Calculated properties

Within ωB97M-V/SMD//B3LYP-D4, the third transition state in the aqueous cleavage of the Si-N bond of Si(NH2)2(OH)-NHSiH3 (a cluster model of silicon nitride) by F⁻ (3 further explicit waters, etchant at 1 mol/L, associative path; at this point: Si-N breaks and H transfer) is found to have a WBI(Si–N_leaving) of 0.20, a partial charge on the central Si from IAO population analysis of 1.82 e and an IAO charge on the leaving N of -0.98 e.

the intermediate in the aqueous cleavage of the Si-N bond of Si(OH)3-NHSi(OH)3 (a cluster model of silicon nitride) by water (helped by H3PO4) (3 further explicit waters, etchant at 1 mol/L, associative path; at this point: adduct) was studied in ωB97M-V/SMD//B3LYP-D4, where its WBI(Si–N_leaving) equals 0.42, its partial charge on the central Si from IAO population analysis equals 1.86 e and its IAO charge on the leaving N equals -0.97 e.

Within ωB97M-V/SMD//B3LYP-D4, the first intermediate in the aqueous cleavage of the Si-N bond of Si(CH2SiH3)(OH)2-NHSiH3 (a cluster model of SiCN) by F⁻ (3 further explicit waters, etchant at 1 mol/L, associative path; at this point: adduct) is found to have a WBI(Si–N_leaving) of 0.71, a partial charge on the central Si from IAO population analysis of 1.76 e, an IAO charge on the leaving N of -1.16 e and a WBI of the newly formed Si–F bond of 0.41.

the third transition state in the aqueous cleavage of the Si-N bond of Si(NH2)(OH)2-N(SiH3)2 (a cluster model of silicon nitride) by water (3 further explicit waters, in pure water, associative path; at this point: Si-N breaks and H transfer) was studied in ωB97M-V/SMD//B3LYP-D4, where its WBI(Si–N_leaving) equals 0.34, its partial charge on the central Si from IAO population analysis equals 1.83 e and its IAO charge on the leaving N equals -1.12 e.